Computed values

distrontium cerium oxide in Pbam, orthorhombic, (101) face; r²SCAN; surface energy: 0.94 J/m^2
pseudobrookite-type cobalt dititanate; r2SCAN+U; E_f: -2.81 eV atom⁻¹
Ag2HgSiTeSe3 in Cm, monoclinic; r2SCAN+rVV10; K_0: 39 GPa
Zn3Hf2O7 in Cmc21, orthorhombic, (100) face; r²SCAN; ionization energy: 6.49 eV
Sc3AsTe3 in Pm-3m, cubic; r2SCAN+rVV10; E_f: -1.35 eV atom⁻¹
InAsTe3 in P21/m, monoclinic; r2SCAN+rVV10; E_f: -0.19 eV atom⁻¹
LiRhPb4 in I4/mcm, tetragonal; r2SCAN+rVV10; width of the hyperbolic energy window: 0.00 eV; metric chroma (C*): 2; CIE L*: 82; red–green coordinate a*: 2; CIE b*: 0.0; lowest of the three principal plasma energies: 3.39 eV
Bi2O2BrCl in P4/nmm, tetragonal; r2SCAN+D4; K_0: 46 GPa
BaGa2SiS6 in P1, triclinic; r2SCANh; ε_∞: 4.91; frequency of the lowest-lying optic mode at the zone centre: 59 1/cm; frequency of the highest optical mode at the Γ point (LO–TO splitting included): 565 1/cm
ErFe2Al in P63/mmc, hexagonal; r²SCAN; average interband ε_2 from 800 to 2500 nm: 46.3; volume-normalized absorption cross-section of a small spherical particle in water, averaged over λ = 700–1350 nm: 4.6 μm² per μm³; volume-normalized absorption cross-section of a small spherical particle in water, averaged over λ = 400–700 nm: 17.2 μm² per μm³
GaSiS3 in P-31m; HSE; calculated direct gap E_g^dir: 2.65 eV
TlAgCdTe3 in Cm; r2SCAN+rVV10; volume: 34.6 Å³ per atom